{"compound": "P63/mmc WS2(0001) on Fm-3m KI(100)", "method": "r2SCAN+rVV10", "interfacial work of separation [J m-2]": 0.23, "minimum distance across the interface d_min [Å]": 3.54, "interfacial dipole shift [eV]": 0.08}
{"compound": "PdSn4 on InGaP2(110)", "method": "r2SCAN", "specific interface energy γi [J m-2]": 0.54}
{"compound": "aluminum antimonide/indium arsenide heterojunction, pseudomorphic on In0.25Ga0.75Sb(001)", "method": "HSE06 + spin-orbit coupling", "conduction-band edge of InAs above that of AlSb [eV]": -1.442, "valence-band edge of AlSb above that of InAs [eV]": 0.080, "computed bandgap of AlSb [eV]": 1.455, "computed bandgap of InAs [eV]": 0.094, "experiment": "the interface of AlSb with InAs: conduction band offset 1.35 eV (AlSb's edge is the higher, InAs Gamma minimum to AlSb X minima); the interface of InAs with AlSb: valence band offset 0.11 eV (AlSb's edge is the higher, 300 K)"}
{"compound": "In0.25Ga0.75As0.3125P0.6875/Al0.75In0.25P heterojunction, pseudomorphic on GaAs(001)", "method": "HSE06 + spin-orbit coupling", "conduction-band edge of Al0.75In0.25P above that of In0.25Ga0.75As0.3125P0.6875 [eV]": -0.203, "valence-band edge of In0.25Ga0.75As0.3125P0.6875 above that of Al0.75In0.25P [eV]": 0.544, "computed bandgap of In0.25Ga0.75As0.3125P0.6875 [eV]": 1.708, "computed bandgap of Al0.75In0.25P [eV]": 2.049}
{"compound": "interface between aluminum(111) and β-YF3-type yttrium fluoride (111)", "method": "r2SCAN+rVV10 with HSE06 band edges", "φBn [eV]": 3.10}
{"compound": "Be0.8La0.2O1.1/gallium nitride stack", "method": "r2SCAN", "remark": "a learned potential made the glass", "density of the dielectric [g cm⁻³]": 3.996, "ε∞ of the gate dielectric": 3.224}
{"compound": "P-31m CdAs2O6(10-10) on Fm-3m Tl2PtCl6(100)", "method": "r2SCAN+rVV10", "interfacial work of separation [J m-2]": 0.20, "minimum distance across the interface d_min [Å]": 3.02, "interfacial dipole shift [eV]": -0.16}
{"compound": "R-3c LaAlO3(10-14) on Fm-3m CeO2(110)", "method": "r2SCAN+rVV10 with HSE06 band edges", "valence-band edge of LaAlO3 above that of CeO2 [eV]": 0.15, "conduction-band edge of LaAlO3 above that of CeO2 [eV]": 1.91}
{"compound": "tetragonal AlInP2(100) [zincblende (110)]/rhombohedral RbLaS2(10-14) stack", "method": "r2SCAN+rVV10", "interfacial work of separation [J m-2]": 0.48, "minimum distance across the interface d_min [Å]": 2.31, "interfacial dipole shift [eV]": 1.44}
{"compound": "hexagonal tantalum disilicide (0001)/rhombohedral MgB9N(0001) stack", "method": "r2SCAN+rVV10", "remark": "this method failed a lab check: work of separation", "interfacial work of separation [J m-2]": 3.39}
{"compound": "I4/mcm Ta2B(001) on P4/nmm LaOF(001)", "method": "r2SCAN+rVV10 with HSE06 band edges", "remark": "this method failed a lab check: a barrier's change between two metals on one substrate", "φBn [eV]": 2.86, "φBp [eV]": 3.54}
{"compound": "largely disordered Cd3Hf gate electrode on zirconia, with 4.5 O/nm² at the interface", "method": "r2SCAN with HSE06 band edges", "remark": "a learned potential made the glass; doubtful", "φBp [eV]": 4.055}
{"compound": "potassium tantalate/KNb0.25Ta0.75O3 heterojunction, pseudomorphic on KTaO3(001)", "method": "a dielectric-dependent hybrid + spin-orbit coupling", "valence-band edge of KTaO3 above that of KNb0.25Ta0.75O3 [eV]": -0.055, "computed bandgap of KTaO3 [eV]": 3.775, "computed bandgap of KNb0.25Ta0.75O3 [eV]": 3.451}
{"compound": "lanthanum monogermanide–germanium(001) interface", "method": "r2SCAN with HSE06 band edges", "φBn [eV]": 0.41, "φBp [eV]": 0.24}
{"compound": "interfacial Ni_Ti in TiSi(101)/Si(001)", "system": "1.69×10¹⁴/cm²", "method": "HSE06", "remark": "another sort of site lies lower; a lone dopant may differ; an idealized interface; the same calculation in r2SCAN failed its lab check", "ΦBn [eV]": 0.72, "hole barrier height [eV]": 0.44}
{"compound": "Pm-3m Ca3SnO(110) on P63/mmc GaSe(0001)", "method": "r2SCAN+rVV10", "interfacial work of separation [J m-2]": 0.47, "minimum distance across the interface d_min [Å]": 3.04, "interfacial dipole shift [eV]": -1.58}
{"compound": "Mg0.7Sc0.3O1.15/4H-SiC stack", "method": "dielectric-dependent PBE0", "remark": "a learned potential made the glass", "computed gate dielectric bandgap [eV]": 5.807}
{"compound": "YB12 on SiGe(001)", "method": "r2SCAN with HSE06 band edges", "remark": "this method failed its lab check", "φBn [eV]": 0.64, "φBp [eV]": 0.39}
{"compound": "rock-salt thulium nitride (100) deposited on rhombohedral alumina(0001)", "method": "r2SCAN+rVV10 with HSE06 band edges", "remark": "4f levels left out", "valence-band edge of TmN above that of Al2O3 [eV]": 3.80, "conduction-band edge of TmN above that of Al2O3 [eV]": -3.46}
{"compound": "tetragonal niobium tetratelluride (110)/cubic boron arsenide (110) stack", "method": "r2SCAN+rVV10", "remark": "this method failed a lab check: work of separation", "interfacial work of separation [J m-2]": 0.89}
{"compound": "crystalline Zr3TiN4 gate electrode on alumina, with 7 O/nm² at the interface", "method": "r2SCAN with HSE06 band edges", "remark": "a learned potential made the glass; doubtful", "φBp [eV]": 3.103}
{"compound": "platinum silicide–cadmium selenide (000-1) interface", "method": "r2SCAN with HSE06 band edges", "remark": "this method failed a lab check: a barrier's change between two contacts on one III–V crystal; this method failed a lab check: a barrier's change between two nitrides or other such compounds on Si or Ge", "φBn [eV]": -0.23, "φBp [eV]": 1.64}
{"compound": "Pa-3 RuTe2(111) on Pnma SnS(100)", "method": "r2SCAN+rVV10", "interfacial work of separation [J m-2]": 0.49, "minimum distance across the interface d_min [Å]": 2.98, "interfacial dipole shift [eV]": 0.61}
{"compound": "P42/mnm SnO2(110) on Fm-3m Mg2Si(110)", "method": "r2SCAN+rVV10", "interfacial work of separation [J m-2]": 1.75, "minimum distance across the interface d_min [Å]": 1.79, "interfacial dipole shift [eV]": 1.48}